Calculated properties

AlAs4GaIn3Sb [Cm, no. 8]
functional: r2SCAN
formation energy referenced to the Cm phases of In3Ga2SbAs4 and In3Al2SbAs4: -3.115 meV per atom